DFT results

ZrS (P63/mmc) | LAK | electronic DOS in a window of about ±0.2 eV centered on the Fermi energy 0.394 states/eV per atom | average electron speed at the Fermi level 3.838 10⁵ m/s
Cd6Hg2MgZnTe10 (Pm) | GGA-PBE (remark: doubtful: the gap is so narrow that the bands may be inverted) | direction-averaged hole mass mh (harmonic mean) 0.086 m0
Li2CdSb (Fm-3m) | GGA-PBEsol | average volume per atom 18.8 A^3/atom
NbMoAl10 (R-3), uniaxial ε_[0001] = -3%, ε⊥ = 0 | PET-OMat-S (machine-learned potential) | strain energy 11.49 meV atom⁻¹ | uniaxial stress (tension positive) -7.996 GPa
O3-NaCrO2 | PBE+U (remark: not the ground state) | largest on-site spin moment 2.682 Bohr magnetons
ZnHgSSe (R3m), uniaxial strain ε = +2% along [11-20] | GGA-PBEsol | a-axis length 4.064 angstrom | unit-cell edge length c 19.87 angstrom | mass density 6.516 g/cm³ | average nearest-neighbor distance 2.406 angstrom | minimum first-shell distance around Zn 2.308 angstrom | first-shell Zn bond distance (max.) 2.486 angstrom
Hf4ZrW3C8 (Cm), biaxial ε∥ = +2.4%, (001) plane | GGA-PBE | electronic DOS in a window of about ±0.4 eV centered on the Fermi energy 0.271 states/eV per atom
ordered Sn0.75Ge0.25O2 (C2/m), uniaxial strain ε = -2.4% along [010] | GGA-PBE | computed bandgap energy 1.17 eV
VPtTe4 (C2/m), uniaxial ε_[001] = -2.25%, ε⊥ = 0 | PBE+D3(BJ) | electronic DOS in a window of about ±0.2 eV centered on the Fermi energy 0.557 states/eV per atom | spin polarization P close to the Fermi level 42.01 % | largest on-site spin moment 1.430 Bohr magnetons | strain energy 4.366 meV atom⁻¹ | uniaxial stress (tension positive) -2.421 GPa
Pt3ZnO4 (Pm-3n) | r²SCAN | average volume per atom 11.8 A^3/atom
MgCdGa4O8 (F-43m) | GGA-PBEsol | electron band mass 0.22 m0
Ruddlesden-Popper Sr2SnO4 (I4/mmm), biaxial ε∥ = -0.8%, (110) plane | PET-OMAD-S (machine-learned potential) | average volume per atom 14.6 A^3/atom
ordered In0.75Al0.25N (Pm), biaxial ε∥ = -1.5%, (100) plane | GGA-PBEsol | direction-averaged hole mass mh (harmonic mean) 0.156 m0 | strain energy 6.201 meV atom⁻¹ | average in-plane stress (tensile positive) -4.530 GPa
layered hexagonal AlN, relaxed from P63/mmc | AM05 | energy difference ΔE with respect to the wurtzite phase 88.30 meV atom⁻¹
TiSnS4 (P-3m1), biaxial ε∥ = -1.2%, (0001) plane | r2SCAN+rVV10 | computed Eg^dir 0.760 eV
Pb4SSeTe2 (Pmmm) | PET-OMat-S (machine-learned potential) | average volume per atom 32.2 A^3/atom